Computed values

With r²SCAN+rVV10//rev-vdW-DF2, we obtain for the reaction Ni(CH2CHCH2)Cp(g) + 77/10 O2(g) → Ni(s) + 37/5 CO2(g) + 3/5 CO(g) + 5 H2(g) (remark: this method missed its lab check, putting depositions too far uphill) an electronic reaction energy of -30.12 eV, a reaction free energy with each gas at 1 bar (200 °C) of -32.96 eV, a reaction free energy with each gas at 1 bar (300 °C) of -33.42 eV and a reaction free energy with each gas at 1 bar (400 °C) of -33.90 eV.
With r²SCAN+rVV10//rev-vdW-DF2, we obtain for the reaction 8/3 CoAl(s) + Co(tmeda)Cl2(g) → 2 AlN(s) + 11/3 Co(s) + 2 C(s) + 1/3 [AlCl3]2(g) + 4 CH4(g) (tmeda: tetramethylethylenediamine) (remark: this method missed its lab check, putting depositions too far uphill) an electronic reaction energy of -7.10 eV, a reaction free energy with each gas at 1 bar (200 °C) of -9.61 eV, a reaction free energy with each gas at 1 bar (300 °C) of -10.04 eV and a reaction free energy with each gas at 1 bar (400 °C) of -10.46 eV.